Computed values

## low-cristobalite SiO2(101) (single-silanol coverage: 4.9 nm⁻²), band of the antisymmetric Hf-Cl stretch of Cl bonded to Hf (one mode per cell) at the reacting site after the step Ga-O-H* + HfCl4 → Ga-O-HfCl3* + HCl (earlier: GaMe3 binds at O-H and loses Me as CH4, then H2O replaces the grafted group's Me with OH, releasing CH4 (twice)), 1.6 nm² supercell
PBEsol results
remark: not checked against measurements; another conformer than in r2SCAN+rVV10; the product may have lower forms; less sure, as it couples to atoms that were held; rough, from few k-points
absolute IR intensity A per cell (E ∥ surface, both directions summed): 67 km/mol